compound & case & functional & remark & interatomic potential energy U(r) at r = 1.8 Å [eV] & interatomic potential energy U(r) at r = 2 Å [eV] & interatomic potential energy U(r) at r = 2.2 Å [eV] & interatomic potential energy U(r) at r = 2.4 Å [eV] & interatomic potential energy U(r) at r = 2.6 Å [eV] \\
\hline
Sr + Re system (two neutral atoms in free space) & lowest electronic state found, relative to the separate atoms & scalar-relativistic CCSD(T) & not checked against measurements; lacks spin-orbit coupling, which matters here & 6.665 & 2.871 & 1.461 & 0.994 & 0.659 \\